Within r²SCAN+rVV10 with HSE06 band edges, cubic Si(110) on tetragonal AgGaS<sub>2</sub>(110) (remark: this method missed its lab check) is found to have a valence offset (film less substrate) of 1.07 eV and a conduction offset (film less substrate) of -0.08 eV.

Within r²SCAN+rVV10, orthorhombic SrHfO<sub>3</sub>(010) with a cubic ZnGa<sub>2</sub>O<sub>4</sub>(100) overlayer is found to have a work of separation of 2.07 J/m², a shortest distance across of 1.90 Å and an interface dipole of 1.04 eV.